Calculated properties

We ran r²SCAN on La₅Mn₄Si₄H₆ (I4/mmm, #139) (transition: Néel) and found that its ΔE (magnetically ordered → spin-disordered) is 145 meV per spin, its local magnetic moment size in the magnetically disordered state relative to the ordered state is 99 % and its pressure change ΔP induced by magnetic disorder is 0.1 GPa.

We ran PBE on half-Heusler MnPdSb (F-43m) (transition: Curie) and found that its ΔE (magnetically ordered → spin-disordered) is 142 meV per spin, its local magnetic moment size in the magnetically disordered state relative to the ordered state is 101 % and its pressure change ΔP induced by magnetic disorder is 0.7 GPa.

When HfMnP (Pnma, #62) (transition: Curie) is calculated with PBE, the ΔE (magnetically ordered → spin-disordered) is 126 meV per spin, the local magnetic moment size in the magnetically disordered state relative to the ordered state is 90 % and the pressure change ΔP induced by magnetic disorder is -0.4 GPa.

When TaCo₂Ir (P4/mmm, #123) (transition: Curie) is calculated with r²SCAN, the ΔE (magnetically ordered → spin-disordered) is 22 meV per spin, the local magnetic moment size in the magnetically disordered state relative to the ordered state is 98 % and the pressure change ΔP induced by magnetic disorder is 0.2 GPa.

We ran PBE on FeCoSi (P-3m1, #164) (transition: Curie) and found that its ΔE (magnetically ordered → spin-disordered) is 93 meV per spin, its local magnetic moment size in the magnetically disordered state relative to the ordered state is 70 % and its pressure change ΔP induced by magnetic disorder is -1.7 GPa.

When MnFe2O4 (Imma) (transition: Curie) is calculated with r²SCAN, the ΔE (magnetically ordered → spin-disordered) is 141 meV per spin, the local magnetic moment size in the magnetically disordered state relative to the ordered state is 101 % and the pressure change ΔP induced by magnetic disorder is 2.2 GPa.

When Rh₂MnSi (Fm-3m, #225) (transition: Curie) is calculated with PBE, the ΔE (magnetically ordered → spin-disordered) is 68 meV per spin, the local magnetic moment size in the magnetically disordered state relative to the ordered state is 100 % and the pressure change ΔP induced by magnetic disorder is -0.3 GPa.

When Mn₂Fe₂Cu (P4/nmm, #129) (transition: Néel) is calculated with r²SCAN, the ΔE (magnetically ordered → spin-disordered) is 241 meV per spin, the local magnetic moment size in the magnetically disordered state relative to the ordered state is 98 % and the pressure change ΔP induced by magnetic disorder is 1.1 GPa.